DFT results

Formula, Space group, Method, DOS at the Fermi level [per eV per atom]
AlPdNiSc, "F-43m, no. 216", r²SCAN, 0.51